Computed values

When La5Co2Zn2 in #64 is calculated with DFT (r2SCAN), the DOS(EF) is 0.69 per eV per atom.

We ran DFT (r2SCAN) on Ca8Pt2Bi in #12 and found that its DOS(EF) is 0.51 per eV per atom.

We ran DFT (r2SCAN) on Rh3Te2 in Cmcm and found that its DOS(EF) is 0.63 per eV per atom.

We ran DFT (r2SCAN) on Y2Ir3Ga9 in #63 and found that its DOS(EF) is 0.25 per eV per atom.